DFT results

MoNi2V4W (Cmmm) by r2SCAN meta-GGA → volume 13 Å3/atom
Ga2Se3S2 (Cm) by HSE06 hybrid DFT → volume 25 Å3/atom
BGa2MnTiY2 (Cm) by HSE06 hybrid DFT → volume 20 Å3/atom
HgSe2Zn (Cm) by Stillinger-Weber (force field) → volume 25 Å3/atom
Sb2Sc2YZr (I4mm) by MACE-MPA-0 (machine-learned potential) → volume 24 Å3/atom
Sr2Cu2GeSi (P4mm) by r2SCAN meta-GGA → volume 22 Å3/atom
Cl6Li2Te (P-31m) by SevenNet-0+D3(BJ) (machine-learned potential) → volume 23 Å3/atom
Cd4S3Se2Zn (Cm) by DFT (PBEsol) → volume 25 Å3/atom